Simulation summary

A surface Mo atom (bonded to 2 O and 10 Mo, and to Cl of the adsorbate; 1.1 Å below the adsorbate-free surface's top heavy atom) beside reacted SiCl4 (split into Cl3Si (on O) and Cl (on Mo)) on Mo(110) slab with a p(2×1) array of O adatoms in threefold-coordinated hollows (½ monolayer) (coverage 0.89 per nm²) was studied in PBEsol ΔSCF on r²SCAN+rVV10 geometries (remark: its lab check passed, but had no case like this; other products may be lower), where its Mo 3d5/2 core-level binding energy relative to EF (calibrated against one experimental peak) equals 228.27 eV and its Mo 3d5/2 relative binding energy (substrate line set to zero) equals 0.37 eV.